DFT results

Crystal, Symmetry, Functional, Remark, Result
NbRu(101) (P4/mmm) deposited on SrTiO3(110) (Pm-3m), -, r²SCAN+rVV10, -, shortest nearest-neighbor distance across the interface 1.91 Å; interface dipole Δ 0.393 eV
β-Ga2O3/β-Al0.75In0.5Ga0.75O3 on β-Al0.75In0.5Ga0.75O3(001), -, a dielectric-dependent hybrid with spin–orbit coupling, -, CBO (second layer − the first layer) 0.150 eV; calculated bandgap of the first layer 4.80 eV; calculated bandgap of the second layer 4.94 eV
RhSi/GaP(100) interface, -, r²SCAN with HSE06 band edges, this method failed a lab check: a barrier's change between two contacts on one III–V crystal; this method failed a lab check: a barrier's change between two nitrides or other such compounds on Si or Ge, φBn 1.32 eV; φBp 0.917 eV
MoS2(0001) (P6_3/mmc) on top of SnO(001) (P4/nmm), -, r²SCAN+rVV10 with HSE06 band edges, -, VBO (film − the substrate) -1.01 eV; CBO (film − the substrate) 0.189 eV
"KMgF3(110) (Pm-3m) on top of LaAlO3(110) (Pm-3m), fit 3", -, r²SCAN+rVV10 with HSE06 band edges, -, VBO (film − the substrate) -3.54 eV; CBO (film − the substrate) 1.39 eV
CuAl(10-1) (C2/m) deposited on Cu3AsS4(110) (Pmn2_1), -, r²SCAN+rVV10, -, shortest nearest-neighbor distance across the interface 2.23 Å; interface dipole Δ -0.650 eV
ZnGeN2(100) (Pna2_1) deposited on HfO2(10-1) (P2_1/c), -, r²SCAN+rVV10, -, work of separation (WoS) 2.16 J m⁻²; shortest nearest-neighbor distance across the interface 1.77 Å; interface dipole Δ -0.0656 eV
YAlO3(001) (Pnma) on top of ZnS(110) (F-43m), -, r²SCAN+rVV10 with HSE06 band edges, -, VBO (film − the substrate) -1.98 eV; CBO (film − the substrate) 1.97 eV
monoclinic Lu4Nb5Mo3Ga6C6, Cm, DFT (PBEsol), -, bulk modulus B 154 GPa
W/Ga2AsSb(001) interface, -, r2SCAN meta-GGA, -, γ_int 1.84 J m⁻²
tetragonal BiGaGe7O18, P4_2nm, an estimate of the branch point (r²SCAN), -, branch-point energy relative to the valence band maximum 2.44 eV
HoPtAl2, Cmcm, r2SCAN meta-GGA, -, bulk modulus B 109 GPa